Calculated properties

* HfAl2Mn3 (P4/mmm): r²SCAN lowest zone-centre optic mode frequency (negative when imaginary) 116.6 cm⁻¹
* ScIrPtSn (I-4m2): HSE lowest zone-centre optic mode frequency (negative when imaginary) 94.44 cm⁻¹
* CaSc2Pd3 (P4/mmm), fixed CaSc2Ni3 cell: GGA-PBEsol lowest zone-centre optic mode frequency (negative when imaginary) 83.24 cm⁻¹
* anti-CdCl2-type diyttrium carbide, under biaxial strain of +1.6% in the (0001) plane: r²SCAN lowest zone-centre optic mode frequency (negative when imaginary) 125.2 cm⁻¹
* orthorhombic perovskite MgTiO3 (Pnma): MACE-MPA-0 (machine-learned potential) lowest zone-centre optic mode frequency (negative when imaginary) -174.6 cm⁻¹
* GaAl2BP4 (P3m1): PET-OMAD-S (machine-learned potential) lowest zone-centre optic mode frequency (negative when imaginary) 70.70 cm⁻¹
* Sr2LaAl9 (R-3m): PET-OMat-S (machine-learned potential) lowest zone-centre optic mode frequency (negative when imaginary) 80.33 cm⁻¹
* RbKInF5 (Pmmm): GGA-PBEsol lowest zone-centre optic mode frequency (negative when imaginary) -56.30 cm⁻¹, average high-frequency dielectric constant 1.981, static refractive index n(0) averaged over directions 1.408
* Nb2MoAu (P4/mmm): PET-OMAD-S (machine-learned potential) lowest zone-centre optic mode frequency (negative when imaginary) 118.9 cm⁻¹
* AgBi3O6 (P2/m): MACE-MPA-0 (machine-learned potential) lowest zone-centre optic mode frequency (negative when imaginary) 50.24 cm⁻¹
* La2Sc2AlN5 (R3m): r²SCAN lowest zone-centre optic mode frequency (negative when imaginary) -174.6 cm⁻¹
* Ir4Bi4TeSe3 (R3): HISS lowest zone-centre optic mode frequency (negative when imaginary) 86.17 cm⁻¹
* H2AlCl5 (P1): HSE06+D3(BJ) (remark: doubtful: the cells may differ in a second way, such as a distortion that only some of them made, so their differences needn't come from the stated change) lowest zone-centre optic mode frequency (negative when imaginary) 44.01 cm⁻¹
* Pb2CdS2Se (P-3m1): r²SCAN lowest zone-centre optic mode frequency (negative when imaginary) 47.37 cm⁻¹
* TiPt2Se6 (P-3m1): rVV10 lowest zone-centre optic mode frequency (negative when imaginary) 25.70 cm⁻¹
* CuO (cupric oxide) (P4_2/mmc), under biaxial strain of +3% in the (100) plane: r²SCAN (remark: doubtful) lowest zone-centre optic mode frequency (negative when imaginary) 171.2 cm⁻¹
* Ga2Al3N5 (Imm2), pressurized to 20 GPa: r²SCAN lowest zone-centre optic mode frequency (negative when imaginary) 132.9 cm⁻¹, average lattice thermal conductivity at 300 K 153.1 W/(m K), mean κ_lat of the monoisotopic crystal at T = 300 K 165.3 W/(m K)
* HfNbCr4 (F-43m), under biaxial strain of +3% in the (110) plane: r²SCAN lowest zone-centre optic mode frequency (negative when imaginary) 163.3 cm⁻¹
* Bi2O2Te (bismuth oxytelluride) (I4/mmm), under biaxial strain of -1.6% in the (110) plane: MACE-MPA-0 (machine-learned potential) lowest zone-centre optic mode frequency (negative when imaginary) 38.72 cm⁻¹
* IrPd5As (P4/mmm): GGA-PBEsol lowest zone-centre optic mode frequency (negative when imaginary) 91.94 cm⁻¹
* TiNbAl2 (P4/mmm): PET-OMat-S (machine-learned potential) lowest zone-centre optic mode frequency (negative when imaginary) 233.4 cm⁻¹
* Ag2CO3 (P21/m), +0.75% shear strain between [001] and [010]: HISS lowest zone-centre optic mode frequency (negative when imaginary) 20.14 cm⁻¹
* ZrTe2 (zirconium ditelluride) (Fd-3m): MACE-MPA-0 (machine-learned potential) lowest zone-centre optic mode frequency (negative when imaginary) 43.45 cm⁻¹
* W2RuNi (P4/mmm): GGA-PBEsol lowest zone-centre optic mode frequency (negative when imaginary) 111.7 cm⁻¹